{"formula": "Ba2Ag4InGe3", "sg": "P-4m2, no. 115", "xc": "PBEsol", "volume [Å³ per atom]": 23.0}
{"formula": "TaV5Rh2", "sg": "P-4m2", "xc": "PBEsol+SOC", "remark": "doubtful: the average over energy may be far from the value at the Fermi level itself, and can even change the other way", "density of states within about 0.2 eV of the Fermi level [states/eV per atom]": 0.851}
{"formula": "Ge3O4", "sg": "Pbam, no. 55", "xc": "HSE06", "theoretical smallest direct gap [eV]": 2.368}
{"formula": "Mg2Cd2HgTe5", "sg": "Cm", "case": "-1% biaxial strain in the (001) plane", "xc": "r2SCAN", "hole mass (harmonic mean over directions) [m_e]": 0.288, "energy relative to the unstrained cell [meV/atom]": 1.157, "mean in-plane stress, positive in tension [GPa]": -0.501}
{"formula": "AgZrNO", "sg": "P4/mmm, no. 123", "xc": "revTPSS", "density of states within about 0.2 eV of the Fermi level [states/eV per atom]": 0.231, "mean Fermi velocity [10⁵ m/s]": 6.222}
{"formula": "CrTiF5", "sg": "Immm, no. 71", "xc": "r2SCAN", "lattice constant a [Å]": 3.879, "lattice constant b [Å]": 6.435, "lattice constant c [Å]": 7.736, "density [g/cm³]": 3.352, "mean distance to the nearest neighbour [Å]": 1.947}
{"formula": "Fe3Pt4Si", "sg": "I4/mmm, no. 139", "case": "lattice fixed to that of Fe3Co4Si", "xc": "PBEsol", "net moment [μB per atom]": 0.95}
{"formula": "Kr", "sg": "Im-3m, no. 229", "xc": "PBEsol+D3(BJ)", "energy relative to the fcc structure [meV/atom]": 3.77}